formula & symmetry & system & functional & remark & in-plane (010) migration barrier, upper bound [eV] \\
\hline
dimolybdenum carbide (Mo2C) & #60 & Ti diffusion via vacancies, on Mo's site, paired with a vacancy of Mo, axes a < c < b & HSE06 on r2SCAN geometries & not checked against measurements; activation energies built on it missed their lab check & 2.88 \\